First-principles data

At the RPBE on rescaled r2SCAN geometries level, a free-standing 1.17 nm diameter [2-1-10] nanowire of VSi2 (space group P6222) (39 atoms per repeat, as V13Si26) (remark: partly reconstructed from the ideal cut) shows a DOS at EF of 0.512 states/(eV atom).